transition-state theory on r²SCAN+rVV10 predicts that the reaction O-H* + Ru(tmm)(CO)3 → O-Ru(CO)3(tmm·H)* (Ru(tmm)(CO)3 = tricarbonyl(trimethylenemethane)ruthenium) at a full inhibitor layer of butyltrihydroxysilane (bound by Si(nBu)(OH)3 → SiC4H11O3* + H*; 2.8 per nm²), less one molecule per cell, on methylated a-SiO2 (SiOCH model) with 2.8 Si-CH3 and 1.4 OH per nm² (supercell area 1.45 nm², p_gas = 10 Pa) (remark: not checked against measurements; a higher saddle may lie on the way; a surface atom is drawn up, over an unknown barrier; an unconfirmed saddle; one patch of a glass that a learned potential made; the product can fall back, so it assumes a further step that takes 1 s; the slab may have a lower form; with estimated vibrations) has a log10 of the net rate per site in s⁻¹, ignoring competing reactions (150 °C) of -12.9, a log10 of the net rate per site in s⁻¹, ignoring competing reactions (250 °C) of -12.3 and a log10 of the net rate per site in s⁻¹, ignoring competing reactions (350 °C) of -12.5.